DFT results

Within DFT-r2SCAN, Mg2STe [I-42d] is found to have a calculated band gap Eg of 3.1 eV.

A (11-20) slab of Al4P2AsSb [P3m1] (4.0 Å film) was studied in DFT-HSE06, where its EA equals 3.5 eV.

Neutral Cd on the Te site (site 4 of 4) in CdHg3Te4 [R3m] (32-atom cell) was studied in OFR2, where its calculated maximum bandgap in the neighbourhood of the Fermi energy equals 0.240 eV and its calculated HOMO-LUMO energy gap ΔEHL equals 0.240 eV.

Within DFT-HSE06, a neutral Se vacancy defect in HgGa2Se2Te2 [C2] (35-atom cell, from the pure elements) is found to have a defect formation enthalpy ΔHf of 2.3 eV.

Within HISS, a La atom occupying an Y lattice site in Ca2YAu3 [C2/m] (1 in 4) is found to have a D(E) averaged from about 0.4 eV below to about 0.4 eV above EF of 0.513 states/eV per atom.

A (001) slab of YIrO4 [P21/c] (3.6 Å film) was studied in DFT-r2SCAN, where its EA equals 4.4 eV.

Within DFT-r2SCAN, a (110) slab of YPdNiIn [F-43m] (4.6 Å film) is found to have a vacuum work function of 3.1 eV.

A Cu atom occupying a Se lattice site (site 1 of 2) in β-selenium(IV) oxide (1 in 16) was studied in HSE06+D3(BJ) (remark: doubtful: it includes the strain energy of another functional's geometry), where its ΔE_sub equals 3.6 eV.